Calculations on a regular Hf-O bond near the interface of an amorphous HfO2 film on monolayer WSe2 (2.4 Å into the amorphous HfO2 from interface 1, total charge 0, reaction: Hf-O + HF → Hf-F + H-O) with RPBE (remark: one path at one site in one model; not checked against measurements) yield a formation energy of the initial state from the neutral site and gas-phase HF of 0.04 eV, an ETS − E(site⁰) − E(HF, gas) of 1.16 eV and an energy of the reaction-path end point relative to the neutral site and HF at infinite separation of 0.00 eV.